DFT results

Compound & Space group & Case & Functional & DOS within ~0.2 eV of E_F [states/eV per atom] \\
\hline
rock salt InN & Fm3̄m & (001) slab, t_film = 14.0 Å & WC & 0.168 \\
rock salt HfN & Fm3̄m & (001) slab, t_film = 11.3 Å & RPBE & 0.309 \\
ReMoSe₄ & Cm & sheet, 1L & DFT-r2SCAN & 0.398 \\
GaNi₂Sb & Pmn2₁ & (100) slab, t_film = 5.5 Å & DFT-PBEsol & 0.653 \\